Simulation summary

According to HSE06 on r²SCAN geometries, a Ga atom (bonded to 5 O; 3.57 Å from the defect) at an O vacancy (charge +2; the missing O was bonded to 2 Ga and 1 Zn; nearest metals Zn at 1.9 Å, Ga at 1.9 Å, Ga at 3.0 Å, Zn at 3.3 Å and Ga at 3.5 Å) in non-crystalline Ga-Zn oxide of metal composition Ga:Zn = 2:1 (remark: such values missed their lab check; a learned potential made the glass) has a ⁷¹Ga quadrupolar coupling constant C_Q of 16.5 MHz.